Simulation summary

compound & space group & case & theory & remark & result \\
\hline
monoclinic zirconia & No. 14 & C-on-O substitution (C_O), 3-fold Zr-coordinated O site, mean distance 2.09 Å, total magnetic moment 2 μB for q = +2 and 1 μB for q = +1, metastable configuration for q = +2 & DD-r2SCAN & one charge is never the lowest (negative U) & mass-weighted displacement ΔQ between the charge states (+2/+1) 2.09 amu^½ Å; largest displacement of an atom between the charge states (+2/+1) 0.12 Å \\
zinc-blende SiGe & No. 216 & Mn-on-Si substitution (Mn_Si), an ordered alloy, charge +1, spin 1, about Td symmetry, nucleus: Si with 4 Ge at 2.39 to 2.41 Å, 3.94 Å from the atom with the most spin, mean of 12 alike & HSE06 & may be spin-contaminated; the isotropic part lacks core polarization & isotropic ²⁹Si hyperfine coupling a -7.42 MHz; axial ²⁹Si hyperfine coupling b (A∥ = a + 2b) 0.99 MHz \\
bond-breaking step HCO* → CH* + O* on oxygen-precovered molybdenum (110), 10.7 O nm⁻² & - & 1.12 nm² surface supercell & harmonic transition-state theory on optB88-vdW//rev-vdW-DF2 & the same calculation in rev-vdW-DF2 missed its lab check on clean surfaces' barriers; the layer has a lower arrangement that the search missed & log10 of the forward rate constant in s⁻¹ (200 °C) 6.9; log10 of the forward rate constant in s⁻¹ (300 °C) 7.9; log10 of the forward rate constant in s⁻¹ (400 °C) 8.7; log10 of the backward rate constant in s⁻¹ (300 °C, per site at unit coverages) -3.8 \\
GaN(10-10), with one OH on each top Ga and one H on each top N & - & etch step *Ga + *OH + HF(g) + NH3(g) → *Ga-F + H2O(g) + NH3(g) (HF turning OH into H2O, with NH3 as the proton's relay), 0.99 nm² cell & r2SCAN+rVV10 & - & Ga-F distance in the product between the atoms that were meant to bond 3.40 Å \\
a-Ga-Zn-O (cation ratio Ga:Zn = 1:2) & - & O atom (bonded to 1 Ga and 3 Zn; 3.50 Å from the defect) at an O vacancy holding two H (charge +2; as one H on metal and a hydroxyl; the missing O was bonded to 1 Ga and 3 Zn; nearest metals Ga at 1.7 Å, Zn at 2.3 Å, Zn at 2.8 Å, Zn at 3.0 Å and Zn at 3.4 Å) & r²SCAN & such values missed their lab check; a learned potential made the glass & quadrupole coupling C_Q of ¹⁷O -1.70 MHz; field-gradient asymmetry η 0.69 \\
gas-phase dissociative ionization e⁻ + SnMe3(NMe2) → SnMe3 + NMe2⁺ (rearranged) + 2 e⁻ & - & - & B2GP-PLYP-D3(BJ)//ωB97X-D3(BJ) & not checked against measurements & thermochemical threshold energy at 0 K 8.48 eV \\
thermal ALD of CuAl on Al/Cu-terminated η2-CuAl(001) (axes b < c < a) from Cu(hfac)2, then Al(CH3)3, then H2 & - & doses: 10 Pa for 2 s then 100 Pa for 10 s then 100 Pa for 10 s, with 5 s purges, hfac: hexafluoroacetylacetonate & a mean-field microkinetic model on r2SCAN+rVV10//rev-vdW-DF2 (worse than guessing on published processes) & this model missed its lab check; the precursor already loosens a ligand as it lands; the model has no sink for the precursor's carbon, so any that stays limits growth; saturation is unsure, as dense layers rebuild the surface; no growth of CuAl, with solid Al2O3 favoured; that may be false, as this functional puts deposition too far uphill; not yet steady & net Al growth per cycle (200 °C) 0.0070 atoms/nm²; net Cu growth per cycle (200 °C) 0.00 atoms/nm² \\
calcium and zirconium co-doped AlN, hexagonal BN-like polymorph with planarity enforced, 8.33% and 8.33% of cation sites respectively & - & in-plane cell vectors of the wurtzite phase's (0001) plane scaled by -2% biaxial strain, one special quasi-random Al₄₀Ca₄Zr₄N₄₈ cell & r²SCAN & the same calculation in HSE06 missed its lab check & calculated band gap (counting any defect levels) 2.28 eV \\
diamond cubic Si & Fd-3m & O on Si's site, net spin 1 μB at charge +1 and 0 μB at charge 0 & DD-r2SCAN & it has rearranged away from the named sites & mass-weighted displacement ΔQ between the charge states (+1/0) 4.90 amu^½ Å; largest displacement of an atom between the charge states (+1/0) 0.57 Å \\
Rh(cyclo-CCHCHCHCH)(CO)₂* → Rh(CO)₂* + cyclo-CCHCHCHCH* on Rh(100) & - & - & harmonic transition-state theory on r2SCAN+rVV10//rev-vdW-DF2 & the same calculation in rev-vdW-DF2 missed its lab check on barriers; an adsorbate's ring lies on the surface, and has nearly left its metal & log10 of the forward rate constant in s⁻¹ (200 °C) 5.3; log10 of the forward rate constant in s⁻¹ (300 °C) 6.5; log10 of the forward rate constant in s⁻¹ (400 °C) 7.4 \\
Pt(CH₂CCH₂)(ads) → Pt(ads) + CH₂CCH₂(ads) on Pt(111) & - & - & harmonic transition-state theory on optB88-vdW//rev-vdW-DF2 & the same calculation in rev-vdW-DF2 missed its lab check on barriers; the saddle has no imaginary mode on a rigid slab & log10 of the forward rate constant in s⁻¹ (200 °C) 5.7; log10 of the forward rate constant in s⁻¹ (300 °C) 6.9; log10 of the forward rate constant in s⁻¹ (400 °C) 7.8; log10 of the backward rate constant in s⁻¹ (300 °C, per site at unit coverages) 9.6 \\
As-terminated In₀.₅Ga₀.₅As(001) capped with Al₂O₃ & - & As atom (bonded to 1 O at 1.79 Å, 1 Ga at 2.56 Å and 1 In at 2.70 Å; bonded to the added O; 0.9 Å into the In0.5Ga0.5As from the interface) at an As dangling bond (backed by one As, one Ga and one In) with O in place of the As (charge 0; 1.5 Å into the In0.5Ga0.5As from the interface) in a stack & PBEsol ΔSCF on HSE06 geometries & atoms' shifts narrowly missed their lab check; one small model of the interface; the alloy is an ordered stand-in & core-level As 3d binding-energy shift (relative to the mean line inside the In0.5Ga0.5As without the defect) 0.37 eV; initial-state part of the As 3d shift (relative to the mean line inside the In0.5Ga0.5As without the defect) 0.27 eV; final-state (screening) part of the As 3d shift (relative to the mean line inside the In0.5Ga0.5As without the defect) 0.10 eV \\
pristine W(110) surface & - & reaction Cl* + AlMe2* → AlMe2Cl (ligand's removal by a reducing agent's fragment; following AlMe2Cl → AlMe2* + Cl*; the grafted Al is bonded to four W of the surface), surface cell area 1.13 nm² & transition-state theory on rev-vdW-DF2//r2SCAN+rVV10 & not checked against measurements; the products lie above the transition state; the starting surface has a lower form & log10 of the rate constant of crossing the barrier in s⁻¹ (100 °C) 7.2; log10 of the rate constant of crossing the barrier in s⁻¹ (200 °C) 8.2; log10 of the rate constant of crossing the barrier in s⁻¹ (300 °C) 9.0; log10 of the rate constant of crossing the barrier in s⁻¹ (400 °C) 9.4 \\
elementary step O₃* → O₂* + O* on PF₃-covered Ir(111) with 2.9 preadsorbed PF₃ per nm² & - & 1.03 nm² surface supercell & harmonic transition-state theory on optB88-vdW//rev-vdW-DF2 & the same calculation in rev-vdW-DF2 missed its lab check on clean surfaces' barriers; no saddle, as the path falls straight to the products & log10 of the backward rate constant in s⁻¹ (300 °C, per site at unit coverages) -4.7; log10 of the reaction probability per collision from the gas (300 °C, if the layer doesn't block it) 0.0 \\
rutile tin dioxide & - & N-on-O substitution complexed with a N-on-O substitution (N_O–N_O), charge -1, spin 1/2, about Cs symmetry, nucleus: Sn with 1 N at 2.02 Å and 5 O at 2.08 to 2.10 Å, 4.18 Å from the atom with the most spin, mean of 2 alike & PBEsol on HSE06 geometries & the isotropic part lacks core polarization & isotropic ¹¹⁹Sn hyperfine coupling a 104 MHz; axial ¹¹⁹Sn hyperfine coupling b (A∥ = a + 2b) 1.46 MHz \\
Ni at the Cu(111)/N-terminated wurtzite AlN(0001̄) coincidence interface & - & 1 solute per 0.72 nm², 13:9 surface unit cell match, twist angle 13.9°, AlN strain -2.2% and -2.2% & r²SCAN & not checked against measurements; an idealized interface, with no sites tried inside the AlN; the cell's two interfaces act on each other across the thin layer; the conductor would break within itself first; the fracture surfaces are metastable; includes a transfer of charge that parted faces wouldn't have & free-surface segregation energy from a substitutional site in bulk Cu (negative if bound) (solute on the AlN fracture surface) -1.40 eV \\
aqueous MoO₂(OH)-OMoO₂OH + H₃PO₄ reaction (Mo–O cleavage, MoO₃ cluster model) & - & pathway with the entering group first bound to the metal, at 1 M etchant with 2 more explicit waters & PBE0-D3(BJ)/SMD//B3LYP-D4 & this method missed its lab check; includes the metal's uptake of water; the metal may hold too few waters; forms with a further bridge, which can be much lower, were left out & Gibbs energy of the product complex relative to the separated reactants (25 °C) 5.5 kJ/mol \\
O interstitial close to the Si(001)/SiO₂ interface & - & Δz = 0.4 Å into Si from interface 1, 2 Si bonded in the +2 state, 2 Si in the -2 state & HISS & one site in one model; includes a wider rearrangement of the stack; the defect moves or rebonds away from this site; its depth differs with its charge; the same calculation in HSE06 missed its lab check & effective correlation energy U (charge +1) -2.54 eV \\
a-In-Zn-O (cation ratio In:Zn = 2:1) & - & In atom (with a share of the trapped electrons; neighbours O at 2.11, 2.16, 2.23 and 2.54 Å; nearest metal In at 2.87 Å; 1.7 Å from the defect) at an O vacancy (charge 0; the missing O was bonded to 3 In; nearest metals In at 1.7 Å, In at 2.1 Å, In at 3.4 Å, In at 3.6 Å and In at 3.8 Å) & LAK on r2SCAN geometries & such values missed their lab check, which had only other elements; a learned potential made the glass; it may ionize in a larger cell & quadrupole coupling C_Q of ¹¹⁵In -249 MHz; field-gradient asymmetry η 0.36 \\
Ga₂O₃ in the amorphous state & - & O atom (bonded to 3 Ga; 2.84 Å from the defect) at an O vacancy with one H 2.4 Å away (charge -1; as H on metal; the missing O was bonded to 4 Ga; the metals nearest to the vacant site are Ga at 1.2 Å, Ga at 1.5 Å, Ga at 3.2 Å, Ga at 3.4 Å and Ga at 3.4 Å) & LAK on r2SCAN geometries & such values missed their lab check; a learned potential made the glass; metals trap two of the electrons & quadrupole coupling C_Q of ¹⁷O 5.42 MHz \\
hydroxylated α-cristobalite SiO₂(101) (single silanols, 4.9 OH/nm²) & - & reaction O-H* + SiMe3(NHSiMe3) + MeNH2 → O-SiMe3* + SiMe3(NH2) + MeNH2 (first ligand exchange), 1.63 nm² surface cell & RPBE//r2SCAN+rVV10 & not checked against measurements & co-adsorption energy of both molecules before reaction (negative if bound) -0.10 eV; reaction energy (from the separated reactants to the separated products) -0.52 eV; reaction energy (from the separated reactants to the separated products, at the best site found) -0.51 eV \\
hexagonal cobalt & No. 194 & ledge along [1̄21̄0] on the (101̄0)-oriented surface, (404̄1) vicinal slab, no reconstruction, step height 1 layer, terrace width 15.8 Å, short first interlayer spacing on the terrace, second-lowest-energy step-edge termination (PBEsol), minimum coordination number 6 at Co, evaluated at the Co site of coordination number 11 within 2.92 Å & PBEsol & - & outward displacement from the bulk site (normal to the vicinal surface) -0.03 Å; mean change in its bond lengths from the bulk -1.0 %; centre of its occupied d states (relative to the Fermi level) -2.28 eV; atomic magnetic moment 1.59 μB \\
a-Ga-Zn-O (cation ratio Ga:Zn = 1:5) & - & Zn atom (with a share of the trapped electrons; neighbours O at 1.79, 1.83 and 2.50 Å; nearest metal Zn at 2.81 Å; 2.21 Å from the defect) at an O vacancy (charge 0; the missing O was bonded to 1 Ga and 2 Zn; nearest metals Ga at 1.5 Å, Zn at 1.5 Å, Zn at 2.2 Å, Zn at 3.2 Å and Zn at 3.6 Å) & r²SCAN & such values missed their lab check; a learned potential made the glass & quadrupole coupling C_Q of ⁶⁷Zn -56.9 MHz; field-gradient asymmetry η 0.03 \\
[WOCl(OH)₃(H₂O)]- in aqueous media & - & distorted octahedral, S = 1/2 & B3LYP-D4/C-PCM with no outer waters & - & O-H bond length of the most positive H 0.971 Å; zero-point energy 177.4 kJ/mol; coordination number of W 6 \\